ZnGa2SiAs4 (I-42m), (001) surface plane, half a plane of Ga termination above 2 As by r2SCAN => lowest empty surface level below the bottom of the conduction band 0.17 eV, directionally averaged tensile surface stress 0.1 N/m
C20H12FeN8Pd (P-1), (-111) surface plane, H termination above H (out of CH), half a plane of N, half a plane of C, C, half a plane of N, C (out of CH), CH2 and C by r²SCAN+rVV10 => lowest empty surface level below the bottom of the conduction band 0.17 eV, directionally averaged tensile surface stress 0.1 N/m
magnesium hydroxide fluoride (Mg(OH)F) (Pnma), (001) surface plane, H termination above half a plane of F, O and 2 Mg by r2SCAN => lowest empty surface level below the bottom of the conduction band 0.36 eV, directionally averaged tensile surface stress 0.1 N/m
beta-barium tetraborate, (101) surface plane, B2O3 termination above BaO2 by r2SCAN => lowest empty surface level below the bottom of the conduction band 1.56 eV, directionally averaged tensile surface stress 0.4 N/m
BiAl(BO3)2 (C2), (001) surface plane, half a plane of Bi termination above O by r2SCAN => lowest empty surface level below the bottom of the conduction band 1.07 eV, directionally averaged tensile surface stress 0.2 N/m
caustic soda (NaOH) (P2_1/m), (001) surface plane, H termination above O by r²SCAN+rVV10 => lowest empty surface level below the bottom of the conduction band 0.82 eV, directionally averaged tensile surface stress 0.5 N/m
Te2SO7 (Pmn2_1), (110) surface plane, O termination above 2 O by r²SCAN+rVV10 => lowest empty surface level below the bottom of the conduction band 0.22 eV, directionally averaged tensile surface stress 0.3 N/m
monoclinic erbium oxide hydroxide, (100) surface plane, H termination above 2 O by r2SCAN (remark: 4f levels left out) => lowest empty surface level below the bottom of the conduction band 0.31 eV, directionally averaged tensile surface stress 1.7 N/m
NiSn(SO4)2 (C2/m), (001) surface plane, half a plane of Sn termination above O by r²SCAN+U => lowest empty surface level below the bottom of the conduction band 0.17 eV, directionally averaged tensile surface stress 0.1 N/m
MgMo2O5 (Cmcm), (100) surface plane, MgMo2O5 termination above MgMo2O5 by r²SCAN+U => lowest empty surface level below the bottom of the conduction band 0.30 eV, directionally averaged tensile surface stress 1.6 N/m
SrZn(CO3)2 (R-3), (0001) surface, ending in half a plane of Zn over CO3 by r2SCAN => lowest empty surface level below the bottom of the conduction band 0.25 eV, directionally averaged tensile surface stress 0.7 N/m
orthorhombic distrontium silicide (Pnma), (001) surface plane, Sr termination above Si by r2SCAN => lowest empty surface level below the bottom of the conduction band 0.28 eV, directionally averaged tensile surface stress 0.0 N/m